{"formula": "Pd4SiSn", "sg": "Pnma", "xc": "r²SCAN", "(ρλ)_max (worst transport axis) [×10⁻¹⁶ Ω m²]": 26.5}